First-principles data

cubic MgPtGa$_{2}$ [Fm$\bar{3}$m] / r²SCAN, for the best-conducting or the mean polarisation / energy of the lowest plasmon for the best-conducting or the mean polarisation 15.55 eV
orthorhombic LiMg$_{2}$HgCd$_{2}$ [Pmma], wavelength: 250, thickness: 10 / PBEsol, for the best-conducting or the mean polarisation / energy of the lowest plasmon for the best-conducting or the mean polarisation 8.64 eV
orthorhombic Pd$_{3}$Ag$_{5}$Cd$_{8}$ [Pmm2] / r²SCAN, for the best-conducting or the mean polarisation / energy of the lowest plasmon for the best-conducting or the mean polarisation 7.91 eV
hexagonal LuCd$_{2}$ [P6/mmm], wavelength: 550, thickness: 10 / r²SCAN+rVV10, for the best-conducting or the mean polarisation / energy of the lowest plasmon for the best-conducting or the mean polarisation 5.30 eV
orthorhombic CaNbO$_{3}$, wavelength: 633, thickness: 10 / r²SCAN, for the best-conducting or the mean polarisation / energy of the lowest plasmon for the best-conducting or the mean polarisation 2.12 eV
tetragonal BaNb$_{4}$O$_{6}$ [P4/mmm] / r²SCAN+rVV10, for the best-conducting or the mean polarisation / energy of the lowest plasmon for the best-conducting or the mean polarisation 13.46 eV
hexagonal Mg$_{2}$AuAl$_{3}$ [P6$_{3}$/mmc] / r²SCAN, for the best-conducting or the mean polarisation / energy of the lowest plasmon for the best-conducting or the mean polarisation 13.88 eV
rhombohedral Sc$_{2}$Cd$_{6}$SnC [R3m], wavelength: 532, thickness: 10 / PBEsol, for the best-conducting or the mean polarisation / energy of the lowest plasmon for the best-conducting or the mean polarisation 10.38 eV
monoclinic tungsten oxydichloride [C2/m], wavelength: 760, thickness: 10 / r²SCAN+rVV10, for the best-conducting or the mean polarisation / energy of the lowest plasmon for the best-conducting or the mean polarisation 2.72 eV / photon energy at which transitions between bands give an ε2 of 1 for the best-conducting or the mean polarisation 3.76 eV
Au4Sn5 [R3m], wavelength: 633, thickness: 10 / PBEsol, for the best-conducting or the mean polarisation / energy of the lowest plasmon for the best-conducting or the mean polarisation 12.67 eV
PtSbTe [P213] / r²SCAN+rVV10, for the best-conducting or the mean polarisation (remark: above a zero of ε1 at 1.33 eV that is too damped to count) / energy of the lowest plasmon for the best-conducting or the mean polarisation 18.56 eV
cubic BaSn$_{3}$ [Pm$\bar{3}$m], wavelength: 532, thickness: 10 / PBE, for the best-conducting or the mean polarisation / energy of the lowest plasmon for the best-conducting or the mean polarisation 12.01 eV
NaCa2Mg5Pd2 [P4/mbm] / r²SCAN, for the best-conducting or the mean polarisation / energy of the lowest plasmon for the best-conducting or the mean polarisation 9.45 eV
Ni6Ga2C [Fm-3m] / r²SCAN, for the best-conducting or the mean polarisation / energy of the lowest plasmon for the best-conducting or the mean polarisation 9.67 eV
ReO2F2 [P4/mmm] / r²SCAN+rVV10, for the best-conducting or the mean polarisation / energy of the lowest plasmon for the best-conducting or the mean polarisation 2.14 eV
HfTaB4 [P6/mmm] / r²SCAN+rVV10, for the best-conducting or the mean polarisation / energy of the lowest plasmon for the best-conducting or the mean polarisation 23.14 eV
LiTiPt2 [I4/mmm] / r²SCAN, for the best-conducting or the mean polarisation (remark: above a zero of ε1 at 1.82 eV that is too damped to count) / energy of the lowest plasmon for the best-conducting or the mean polarisation 10.44 eV
hexagonal YZnSb [P6$_{3}$/mmc] / r²SCAN, for the best-conducting or the mean polarisation / energy of the lowest plasmon for the best-conducting or the mean polarisation 14.83 eV
hexagonal Li$_{2}$Hg [P6/mmm] / r²SCAN, for the best-conducting or the mean polarisation / energy of the lowest plasmon for the best-conducting or the mean polarisation 10.03 eV
cubic BaPt$_{2}$ [Fd$\bar{3}$m], wavelength: 633, thickness: 10 / PBEsol, for the best-conducting or the mean polarisation (remark: above a zero of ε1 at 0.72 eV that is too damped to count) / energy of the lowest plasmon for the best-conducting or the mean polarisation 11.08 eV
orthorhombic CoSbTe [Pmn2$_{1}$] / r²SCAN, for the best-conducting or the mean polarisation (remark: above a zero of ε1 at 0.46 eV that is too damped to count) / energy of the lowest plasmon for the best-conducting or the mean polarisation 18.57 eV
trigonal Na$_{2}$Li$_{3}$Cu$_{2}$Ge$_{2}$ [P$\bar{3}$m1], wavelength: 633, thickness: 10 / PBE, for the best-conducting or the mean polarisation / energy of the lowest plasmon for the best-conducting or the mean polarisation 11.71 eV
orthorhombic CaIrGa [Pnma], wavelength: 633, thickness: 10 / PBE, for the best-conducting or the mean polarisation / energy of the lowest plasmon for the best-conducting or the mean polarisation 13.18 eV
trigonal Li$_{5}$Cu$_{2}$Si$_{2}$ [P$\bar{3}$m1] / r²SCAN+rVV10, for the best-conducting or the mean polarisation / energy of the lowest plasmon for the best-conducting or the mean polarisation 2.59 eV
tetragonal NbGeSb [P4/nmm] / r²SCAN, for the best-conducting or the mean polarisation / energy of the lowest plasmon for the best-conducting or the mean polarisation 18.74 eV
rhombohedral Na$_{2}$Ag$_{2}$Sn [R$\bar{3}$m] / r²SCAN, for the best-conducting or the mean polarisation (remark: above a zero of ε1 at 2.59 eV that is too damped to count) / energy of the lowest plasmon for the best-conducting or the mean polarisation 9.48 eV
monoclinic YZr$_{3}$S$_{6}$ [C2/m] / r²SCAN, for the best-conducting or the mean polarisation / energy of the lowest plasmon for the best-conducting or the mean polarisation 1.80 eV
cubic Y$_{2}$MgPt [Fm$\bar{3}$m] / r²SCAN, for the best-conducting or the mean polarisation / energy of the lowest plasmon for the best-conducting or the mean polarisation 11.70 eV
SrIn6Bi [P4/mmm] / r²SCAN, for the best-conducting or the mean polarisation / energy of the lowest plasmon for the best-conducting or the mean polarisation 11.48 eV
tetragonal Sr$_{2}$In [I4/mmm], wavelength: 555, thickness: 10 / PBEsol, for the best-conducting or the mean polarisation / energy of the lowest plasmon for the best-conducting or the mean polarisation 9.07 eV
orthorhombic NbSnSb [Fmmm] / r²SCAN+rVV10, for the best-conducting or the mean polarisation / energy of the lowest plasmon for the best-conducting or the mean polarisation 16.82 eV
monoclinic LiCu$_{3}$S$_{8}$ [C2/m] / r²SCAN, for the best-conducting or the mean polarisation / energy of the lowest plasmon for the best-conducting or the mean polarisation 2.16 eV